DFT results

Formula, Case, Method, Remark, (0/-1) charge transition level above the VBM of Si0.75Ge0.25 [eV]
Ge dangling bond backed by two Si and one Ge near the interface of SiO2 on relaxed Si0.75Ge0.25(001), at a depth of 1.4 Å in the Si0.75Ge0.25 from interface 1, DFT-r2SCAN, one site in one model; the same calculation in HSE06 failed its lab check on Si and SiC, 0.54